First-principles data

Within HSE06-D3(BJ) on r²SCAN+rVV10 geometries, a bilayer of H-MoSeTe (Se-Mo-Te from the bottom) on H-MoSeTe (Te-Mo-Se from the bottom) in AbA BcB stacking (sites labeled bottom to top, uppercase for anions and lowercase for cations) (remark: not checked against measurements) is found to have an electrostatic potential step Δφ across the slab (vacuum above minus below) of -65.6 mV.
Within rev-vdW-DF2, the ZrSSe-on-ZrS2 bilayer, AbC AbC stacked, with the ZrSSe layer ordered Se-Zr-S upward (bottom-up stacking notation, uppercase anions, strained into a commensurate 1×1 cell) (remark: not checked against measurements) is found to have an electrostatic potential step Δφ across the slab (vacuum above minus below) of 16.8 mV, a rigid-layer shear mode frequency of 20.9 cm⁻¹ and a layer-breathing phonon frequency with the layers treated as rigid of 39.4 cm⁻¹.
Within HSE06-D3(BJ) on r²SCAN+rVV10 geometries, an antiparallel MgI2 homobilayer with the stacking sequence AbC AcB (sites labeled bottom to top, uppercase for anions and lowercase for cations) (remark: not checked against measurements) is found to have an electrostatic potential step Δφ across the slab (vacuum above minus below) of 4.7 mV.
Within optB86b-vdW, a vertically stacked bilayer of SnSSe over ZrS2 (SnSSe ordered Se-Sn-S from below) in AbC CbA stacking (bottom-up stacking notation, uppercase anions, strained into a commensurate 1×1 cell) (remark: not checked against measurements) is found to have an electrostatic potential step Δφ across the slab (vacuum above minus below) of -221.6 mV.
Within HSE06-D3(BJ) on r²SCAN+rVV10 geometries, a bilayer of boron phosphide on WSSe (Se-W-S from the bottom) in AbA Bc stacking (bottom-up stacking notation, uppercase anions, strained into a commensurate 1×1 cell) (remark: not checked against measurements) is found to have an electrostatic potential step Δφ across the slab (vacuum above minus below) of -619.4 mV.
Within HSE06-D3(BJ) on r²SCAN+rVV10 geometries, a vertically stacked bilayer of PtSSe over SnS2 (PtSSe ordered Se-Pt-S from below) in AbC CbA stacking (bottom-up stacking notation, uppercase anions, strained into a commensurate 1×1 cell) (remark: not checked against measurements) is found to have an electrostatic potential step Δφ across the slab (vacuum above minus below) of -807.4 mV.
a bilayer of SnSSe (Se-Sn-S from the bottom) on PtSe2 in AbC AcB stacking (sites lettered from the bottom, anions in capitals, strained to a common lattice) was studied in HSE06-D3(BJ) on r²SCAN+rVV10 geometries (remark: not checked against measurements), where its electrostatic potential step Δφ across the slab (vacuum above minus below) equals -148.4 mV.
an antiparallel bilayer of GaSe-type InS on ZrSe2 in AbC CbbC stacking (bottom-up stacking notation, uppercase anions, strained into a commensurate 1×1 cell) was studied in HSE06-D3(BJ) on r²SCAN+rVV10 geometries (remark: not checked against measurements), where its electrostatic potential step Δφ across the slab (vacuum above minus below) equals 73.1 mV.
a bilayer of SnSSe (S-Sn-Se from the bottom) midway between AbC AcB and AbC BaC stacking (sites labeled bottom to top, uppercase for anions and lowercase for cations) was studied in HSE06-D3(BJ) on r²SCAN+rVV10 geometries (remark: not checked against measurements), where its electrostatic potential step Δφ across the slab (vacuum above minus below) equals 605.6 mV.
an antiparallel bilayer of CdI2-type ZnCl2 on HfS2 midway between AbC AcB and AbC BaC stacking (sites lettered from the bottom, anions in capitals, strained to a common lattice) was studied in HSE06-D3(BJ) on r²SCAN+rVV10 geometries (remark: not checked against measurements), where its electrostatic potential step Δφ across the slab (vacuum above minus below) equals 53.9 mV.
Within optB86b-vdW, a bilayer of GaSe-type Ga2SSe (S-Ga-Ga-Se from the bottom) on GaS in AbbA AccA stacking (bottom-up stacking notation, uppercase anions, strained into a commensurate 1×1 cell) (remark: not checked against measurements) is found to have an electrostatic potential step Δφ across the slab (vacuum above minus below) of 250.6 mV.
a bilayer of MoSiGeN4 (N-Si-N-Mo-N-Ge-N from the bottom) on WSi2N4 midway between AbBcBbA BcCaCcB and AbBcBbA CaAbAaC stacking (bottom-up stacking notation, uppercase anions, strained into a commensurate 1×1 cell) was studied in HSE06-D3(BJ) on r²SCAN+rVV10 geometries (remark: not checked against measurements), where its electrostatic potential step Δφ across the slab (vacuum above minus below) equals -584.3 mV.
Within optB86b-vdW, a bilayer of α-In2Se3-type Al2Te3 (fourfold side down) in AbBcA BcCaB stacking (sites labeled bottom to top, uppercase for anions and lowercase for cations) (remark: not checked against measurements; rough, as the gap is nearly or fully closed) is found to have an electrostatic potential step Δφ across the slab (vacuum above minus below) of -2120.3 mV, a rigid-layer shear mode frequency of 12.9 cm⁻¹ and a layer-breathing phonon frequency with the layers treated as rigid of 20.9 cm⁻¹.
Within optB86b-vdW, a bilayer of PtSSe (Se-Pt-S from the bottom) on GaS in AbbA AbC stacking (bottom-up stacking notation, uppercase anions, strained into a commensurate 1×1 cell) (remark: not checked against measurements) is found to have an electrostatic potential step Δφ across the slab (vacuum above minus below) of -780.8 mV.
Within rev-vdW-DF2, a bilayer of ZrSSe (S-Zr-Se from the bottom) in AbC BcA stacking (sites labeled bottom to top, uppercase for anions and lowercase for cations) (remark: not checked against measurements) is found to have an electrostatic potential step Δφ across the slab (vacuum above minus below) of -113.6 mV, a rigid-layer shear mode frequency of 10.7 cm⁻¹ and a layer-breathing phonon frequency with the layers treated as rigid of 33.9 cm⁻¹.
Within optB86b-vdW, a bilayer of GaSe-type Ga2SeTe (Se-Ga-Ga-Te from the bottom) on SnSe2 in AbC CbbC stacking (bottom-up stacking notation, uppercase anions, strained into a commensurate 1×1 cell) (remark: not checked against measurements; rough, as the gap is nearly or fully closed) is found to have an electrostatic potential step Δφ across the slab (vacuum above minus below) of 503.1 mV.
a bilayer of α-In2Se3-type Al2Se3 (fourfold side down) midway between AbBcA BaAcB and AbBcA CbBaC stacking (sites lettered from the bottom, anions in capitals) was studied in HSE06-D3(BJ) on r²SCAN+rVV10 geometries (remark: not checked against measurements), where its electrostatic potential step Δφ across the slab (vacuum above minus below) equals -3893.8 mV.
Within HSE06-D3(BJ) on r²SCAN+rVV10 geometries, a monolayer of MgBr2 stacked on an identically oriented ZrSe2 monolayer in the AbC BcA arrangement (bottom-up stacking notation, uppercase anions, strained into a commensurate 1×1 cell) (remark: not checked against measurements) is found to have an electrostatic potential step Δφ across the slab (vacuum above minus below) of 54.2 mV.
Within rev-vdW-DF2, a bilayer of H-MoSTe (S-Mo-Te from the bottom) midway between AbA BcB and AbA CaC stacking (sites labeled bottom to top, uppercase for anions and lowercase for cations) (remark: not checked against measurements; rough, as the gap is nearly or fully closed) is found to have an electrostatic potential step Δφ across the slab (vacuum above minus below) of 2548.4 mV.
a bilayer of α-In2Se3-type In2Te3 (fourfold side down) in AbBcA CaAbC stacking (sites labeled bottom to top, uppercase for anions and lowercase for cations) was studied in rev-vdW-DF2 (remark: not checked against measurements; rough, as the gap is nearly or fully closed; a layer's own planes slip at some shifts, so it may keep its form only by symmetry), where its electrostatic potential step Δφ across the slab (vacuum above minus below) equals -1357.0 mV, its rigid-layer shear mode frequency equals 10.2 cm⁻¹ and its layer-breathing phonon frequency with the layers treated as rigid equals 19.0 cm⁻¹.
a bilayer of HfSSe (Se-Hf-S from the bottom) on HfSe2 midway between AbC AbC and AbC BcA stacking (sites lettered from the bottom, anions in capitals, strained to a common lattice) was studied in rev-vdW-DF2 (remark: not checked against measurements), where its electrostatic potential step Δφ across the slab (vacuum above minus below) equals 39.2 mV.
a bilayer of GaSe-type GaInS2 (S-In-Ga-S from the bottom) on HfSe2 in AbC CaaC stacking (bottom-up stacking notation, uppercase anions, strained into a commensurate 1×1 cell) was studied in optB86b-vdW (remark: not checked against measurements), where its electrostatic potential step Δφ across the slab (vacuum above minus below) equals 383.8 mV.
a bilayer of GaSe-type GaInSe2 (Se-In-Ga-Se from the bottom) on ZrSe2 in AbC AccA stacking (bottom-up stacking notation, uppercase anions, strained into a commensurate 1×1 cell) was studied in rev-vdW-DF2 (remark: not checked against measurements), where its electrostatic potential step Δφ across the slab (vacuum above minus below) equals 296.8 mV, its rigid-layer shear mode frequency equals 14.1 cm⁻¹ and its layer-breathing phonon frequency with the layers treated as rigid equals 28.9 cm⁻¹.